DFT results

Task: estimate the HSE06 result for MgHfBi [I4/mmm].
Answer: mean density of states in a window of roughly ±0.4 eV centred on EF 0.384 states/eV per atom, G_Hill 33.04 GPa, Hill-averaged Young's modulus 84.92 GPa, second-order elastic constant C11 100.8 GPa, second-order elastic constant C12 50.59 GPa and second-order elastic constant C13 40.89 GPa

Q: What does LDA give for a Mo_Al center (next to 6 Al and 8 Ru) in Ru2Al3 [I4/mmm] (1 out of 15)?
A: The mean density of states in a window of roughly ±0.4 eV centred on EF is 0.263 states/eV per atom.

Q: What does LDA give for an Ir_Rh center (next to 6 Al and 3 U) in URhAl [P-62m] (1 out of 9)?
A: The mean density of states in a window of roughly ±0.4 eV centred on EF is 1.833 states/eV per atom, the spin polarization ratio near the Fermi energy is 47.21 %, the total spin magnetic moment of the cell is 14.52 μB and the largest single-site spin moment (m_max) is 1.440 μB.

Q: What does HSE06 give for a W_Mo× center (site 1 of 2) in TaWMo2N4 [C2] (24-atom supercell)?
A: The mean density of states in a window of roughly ±0.4 eV centred on EF is 0.420 states/eV per atom.

Task: estimate the r²SCAN+rVV10 result for an Al_i× center in RhCo2Al4 [R-3m] (28-atom supercell).
Answer: mean density of states in a window of roughly ±0.4 eV centred on EF 0.363 states/eV per atom

Task: estimate the HSE06 result for Ag2AlTeSe4 [P1].
Answer: mean density of states in a window of roughly ±0.4 eV centred on EF 0.283 states/eV per atom

Q: What does HSE06 give for a Ga_In center (site 2 of 3) in La3In5 [Cmcm] (5% Ga substitution)?
A: The mean density of states in a window of roughly ±0.4 eV centred on EF is 0.566 states/eV per atom.

Q: What does optB88-vdW give for Fe3Ni13 [P-6m2]?
A: The mean density of states in a window of roughly ±0.4 eV centred on EF is 1.085 states/eV per atom, the spin polarization ratio near the Fermi energy is -55.13 % and the largest single-site spin moment (m_max) is 2.758 μB.

Task: estimate the MS1 result for NbCo4Cu [F-43m] (remark: doubtful: the cells may be in different spin or electronic states, so their differences needn't come from the stated change).
Answer: mean density of states in a window of roughly ±0.4 eV centred on EF 0.708 states/eV per atom, spin polarization ratio near the Fermi energy -13.93 % and largest single-site spin moment (m_max) 0.898 μB

Q: What does HSE06 give for a Ti_i× center in Ti4ZnInN2 [P-6m2] (32-atom supercell)?
A: The mean density of states in a window of roughly ±0.4 eV centred on EF is 0.367 states/eV per atom.

Q: What does PBEsol give for a Mg_i× center in Ca2MgPt7P3 [I-4m2] (26-atom supercell)?
A: The mean density of states in a window of roughly ±0.4 eV centred on EF is 0.314 states/eV per atom.

Task: estimate the r²SCAN+SOC result for an Al_Ge× center in Sr2Au4Al3Ge [P-4m2] (40-atom supercell).
Answer: mean density of states in a window of roughly ±0.4 eV centred on EF 0.394 states/eV per atom

Task: estimate the BLYP result for FePt2Ni [P4/mmm].
Answer: mean density of states in a window of roughly ±0.4 eV centred on EF 0.949 states/eV per atom, spin polarization ratio near the Fermi energy -55.90 % and largest single-site spin moment (m_max) 3.190 μB

Q: What does r2SCAN give for ordered CoAl0.75Ga1.25 [P-43m]?
A: The mean density of states in a window of roughly ±0.4 eV centred on EF is 0.595 states/eV per atom.

Q: What does HSE03 give for Hf-site vanadium in HfTi4NbN6 [P4mm] (1 out of 4)?
A: The mean density of states in a window of roughly ±0.4 eV centred on EF is 0.339 states/eV per atom.

Q: What does r²SCAN+D3(BJ)-ATM give for ordered IrGa0.2Al0.8 [P4/mmm]?
A: The mean density of states in a window of roughly ±0.4 eV centred on EF is 0.351 states/eV per atom.

Task: estimate the HSE12s result for a Mn_V center (site 2 of 3) in V5Cr [Cmmm] (20% Mn substitution).
Answer: mean density of states in a window of roughly ±0.4 eV centred on EF 0.638 states/eV per atom

Q: What does TM give for a V_Ti× center (next to 6 Al, 2 Cu and 4 Ti) in Ti6CuAl5 [Cmmm] (36-atom supercell)?
A: The mean density of states in a window of roughly ±0.4 eV centred on EF is 0.925 states/eV per atom.

Task: estimate the HSE06 result for Nb3CrAl2C2 [P3m1].
Answer: mean density of states in a window of roughly ±0.4 eV centred on EF 0.296 states/eV per atom

Task: estimate the r2SCAN result for a V_Ir× center in IrNi3Si4 [R3] (32-atom supercell).
Answer: mean density of states in a window of roughly ±0.4 eV centred on EF 0.330 states/eV per atom

Q: What does PBEsol give for AgHgF6 [P-1]?
A: The mean density of states in a window of roughly ±0.4 eV centred on EF is 0.254 states/eV per atom.

Task: estimate the vdW-DF-C09 result for Ni2BiSbO8 [Imm2].
Answer: mean density of states in a window of roughly ±0.4 eV centred on EF 0.348 states/eV per atom, spin polarization ratio near the Fermi energy -28.57 % and largest single-site spin moment (m_max) 0.771 μB

Q: What does r²SCAN-L give for AgAu3Sb [C2/c]?
A: The mean density of states in a window of roughly ±0.4 eV centred on EF is 0.329 states/eV per atom.

Task: estimate the r2SCAN result for a Cr_Mo center in V2MoAl [P42/mmc] (1 out of 8).
Answer: mean density of states in a window of roughly ±0.4 eV centred on EF 1.149 states/eV per atom

Q: What does MS1 give for an Al_Zn× center (4-fold site) in Sr2Zn3Al5 [P-4m2] (30-atom supercell)?
A: The mean density of states in a window of roughly ±0.4 eV centred on EF is 0.319 states/eV per atom.

Q: What does LDA give for Ti6Al2N [P-3m1]?
A: The mean density of states in a window of roughly ±0.4 eV centred on EF is 1.020 states/eV per atom.

Task: estimate the HSE06 result for Hf6MnVN2 [Amm2].
Answer: mean density of states in a window of roughly ±0.4 eV centred on EF 0.429 states/eV per atom, spin polarization ratio near the Fermi energy -6.03 % and largest single-site spin moment (m_max) 4.227 μB

Q: What does LDA give for Hf substituting for Zr in ZrTaC2 [R-3m] (1 in 8)?
A: The mean density of states in a window of roughly ±0.4 eV centred on EF is 0.273 states/eV per atom.

Task: estimate the r2SCAN result for W substituting for Na (site 1 of 2) in C14 Laves phase Na2Ba [P63/mmc] (1 in 24).
Answer: mean density of states in a window of roughly ±0.4 eV centred on EF 0.917 states/eV per atom

Q: What does HISS give for Nb4VC5 [C2/m]?
A: The mean density of states in a window of roughly ±0.4 eV centred on EF is 0.242 states/eV per atom.

Q: What does rMS-RPBEl give for YAu2Si2 [I4/mmm]?
A: The mean density of states in a window of roughly ±0.4 eV centred on EF is 0.241 states/eV per atom.

Task: estimate the r²SCAN+D3(BJ)-ATM result for a Ga_Si center (next to 3 Ge, 3 Mo, 2 Si and 1 Ta) in TaMo3Ge4Si4 [Pm] (25% Ga substitution).
Answer: mean density of states in a window of roughly ±0.4 eV centred on EF 0.363 states/eV per atom